At the PBEsol level, Co2PdAl4 in Imm2 shows a bulk modulus B of 145 GPa.